[r2SCAN+rVV10] YZn(110)/SrCu₂O₂(100) stack: shortest nearest-neighbour distance across the interface = 2.09 Å, interface dipole barrier = 1.11 eV
[r2SCAN+rVV10 with HSE06 band edges] NbP(001) contact on BaNiO₃(11-20) (remark: this method failed a lab check: a barrier's change between two metals on one substrate): electron Schottky barrier = 0.38 eV, hole Schottky barrier = 2.81 eV
[r2SCAN+rVV10] Ba₂SnO₄(001)/PrScO₃(101) stack: ideal work of separation (W_sep) = 2.23 J m⁻², shortest nearest-neighbour distance across the interface = 2.08 Å, interface dipole barrier = -1.25 eV
[r2SCAN+rVV10] ZnAl₂O₄(001) with an Al(111) overlayer: interfacial spacing d = 1.58 Å